Simulation summary

Q: What does DFT-LDA give for a (100) slab of MgRb2HF3 in No. 71 (film 8.1 angstroms in thickness) (remark: doubtful: it includes the strain energy of another functional's geometry)?
A: The surface energy γ is 0.45 J m-2.

Task: estimate the PET-MAD-S 1.6 (machine-learned potential) result for a (001) slab of Zr4N5 in No. 12 (film 13.6 angstroms in thickness).
Answer: surface energy γ 1.44 J m-2

Q: What does DFT-LDA give for a (010) slab of potassium hexafluoroarsenate in No. 12 (film 7.7 angstroms in thickness) (remark: doubtful: it includes the strain energy of another functional's geometry)?
A: The surface energy γ is 0.14 J m-2.

Q: What does SevenNet-l3i5 (machine-learned potential) give for a (110) slab of CuNi2Sb in No. 225 (film 8.3 angstroms in thickness)?
A: The surface energy γ is 0.76 J m-2.

Task: estimate the rev-vdW-DF2 result for a (110) slab of ZnAg4Pd5 in No. 123 (film 4.0 angstroms in thickness) (remark: doubtful: it includes the strain energy of another functional's geometry).
Answer: surface energy γ 1.46 J m-2

Q: What does HISS give for a (0001) slab of Al3Rh2 in No. 164 (film 10.2 angstroms in thickness) (remark: doubtful: it includes the strain energy of another functional's geometry)?
A: The surface energy γ is 1.63 J m-2.

Task: estimate the DFT (PBEsol) result for a (10-10) slab of Sc3As2S in No. 164 (film 6.5 angstroms in thickness).
Answer: surface energy γ 1.95 J m-2

Q: What does MACE-MPA-0 (machine-learned potential) give for a (100) slab of AlMoHf6 in No. 139 (film 9.0 angstroms in thickness)?
A: The surface energy γ is 1.71 J m-2.

Q: What does HISS give for the (100) surface of SrMgZn2F8 in Cmmm (10.1 Å film) (remark: doubtful: it includes the strain energy of another functional's geometry)?
A: The surface energy γ is 0.60 J m-2.

Q: What does DFT-LDA give for the (11-20) surface of Zr4RuAlC2 in P-6m2 (8.1 Å film) (remark: doubtful: it includes the strain energy of another functional's geometry)?
A: The surface energy γ is 2.21 J m-2.

Task: estimate the DFT (PBEsol) result for the (110) surface of TiVC in I41md (8.5 Å film).
Answer: surface energy γ 2.30 J m-2

Task: estimate the DFT (PBEsol) result for the (001) surface of EuH2 in Pnma (10.4 Å film).
Answer: surface energy γ 0.86 J m-2

Task: estimate the r2SCAN+D4 result for the (11-20) surface of CsCaInBr6 in P312 (14.4 Å film).
Answer: surface energy γ 0.19 J m-2

Task: estimate the EAM (force field) result for a (100) slab of Au6PdMg in No. 139 (film 6.0 angstroms in thickness).
Answer: surface energy γ 0.97 J m-2

Q: What does r2SCAN meta-GGA give for the (101) surface of PdAgSn4 in P4/mmm (15.1 Å film)?
A: The surface energy γ is 0.51 J m-2.

Task: estimate the r2SCAN meta-GGA result for a (10-11) slab of CeLi2N2 in No. 164 (film 5.4 angstroms in thickness).
Answer: surface energy γ 0.76 J m-2

Q: What does PET-MAD-S 1.6+D3(BJ) (machine-learned potential) give for a (100) slab of VAg2KO4 in No. 121 (film 5.8 angstroms in thickness)?
A: The surface energy γ is 0.53 J m-2.

Q: What does PET-MAD-S 1.6 (machine-learned potential) give for a (110) slab of Ga4CuY5 in No. 123 (film 9.8 angstroms in thickness)?
A: The surface energy γ is 1.04 J m-2.

Q: What does SevenNet-0 (machine-learned potential) give for a (0001) slab of Sc3S2 in No. 167 (film 8.8 angstroms in thickness)?
A: The surface energy γ is 0.76 J m-2.

Q: What does DFT (PBEsol) give for a (110) slab of Zn2CdRb2O4 in No. 12 (film 6.5 angstroms in thickness) (remark: doubtful: the reference from which the result counts may be unsound)?
A: The surface energy γ is 0.49 J m-2.

Task: estimate the vdW-DF3-opt1 result for a (010) slab of Ti6C5O in No. 12 (film 13.6 angstroms in thickness) (remark: doubtful: it includes the strain energy of another functional's geometry).
Answer: surface energy γ 4.30 J m-2

Task: estimate the r2SCAN meta-GGA result for a (100) slab of Ir5Ta in No. 65 (film 7.7 angstroms in thickness).
Answer: surface energy γ 3.41 J m-2

Q: What does r2SCAN meta-GGA give for the (11-20) surface of TiTa2NbMo4 in R-3m (6.8 Å film)?
A: The surface energy γ is 2.75 J m-2.

Task: estimate the DFT-LDA result for a (110) slab of GaIn3Mg4 in No. 123 (film 6.8 angstroms in thickness) (remark: doubtful: it includes the strain energy of another functional's geometry).
Answer: surface energy γ 0.73 J m-2

Task: estimate the HSE06 hybrid DFT result for a (110) slab of In2ZnZr3 in No. 123 (film 4.4 angstroms in thickness) (remark: doubtful: it includes the strain energy of another functional's geometry).
Answer: surface energy γ 1.49 J m-2

Task: estimate the r2SCAN+rVV10 result for a (010) slab of Al3Ni7 in No. 12 (film 5.4 angstroms in thickness).
Answer: surface energy γ 2.56 J m-2

Task: estimate the DFT-LDA result for the (10-10) surface of Zr6ZnSb2 in P-62m (6.6 Å film) (remark: doubtful: it includes the strain energy of another functional's geometry).
Answer: surface energy γ 1.78 J m-2

Q: What does r2SCAN+D3(BJ)-ATM+SOC give for a (010) slab of InHg2CsSe4 in No. 23 (film 12.6 angstroms in thickness) (remark: doubtful: it includes the strain energy of another functional's geometry)?
A: The surface energy γ is 0.19 J m-2.

Task: estimate the MEAM (force field) result for a (001) slab of Ni2Co in No. 71 (film 7.3 angstroms in thickness).
Answer: surface energy γ 2.00 J m-2

Q: What does r2SCAN meta-GGA give for a (10-10) slab of Ga3CoLa3Ge2 in No. 189 (film 18.6 angstroms in thickness)?
A: The surface energy γ is 0.86 J m-2.

Task: estimate the r2SCAN meta-GGA result for a (11-20) slab of YLi2RbCl6 in No. 148 (film 9.7 angstroms in thickness).
Answer: surface energy γ 0.26 J m-2

Task: estimate the r2SCAN meta-GGA result for a (10-10) slab of CuY2Mg3 in No. 194 (film 5.1 angstroms in thickness).
Answer: surface energy γ 0.98 J m-2